Compound; Space group; Case; Functional; ΔEQ(Au) [mm/s]; EFG Vzz (Au) [×10²¹ V/m²]; Asymmetry parameter of the electric field gradient at Au
SrAg3Au; I4mm, #107; gold-197 Mössbauer spectra; r2SCAN; -2.93; -27.6; 0.00
Cs5AuI4; I4/m; 197Au Mössbauer spectrum; r2SCAN+rVV10; -0.05; -0.47; 0.00
ScPd4Au; Cmmm, #65; gold-197 Mössbauer spectra; r2SCAN; -1.83; -17.3; 0.03
Nb14WAu; Cmmm, #65; gold-197 Mössbauer spectra; r2SCAN; -0.91; -8.37; 0.39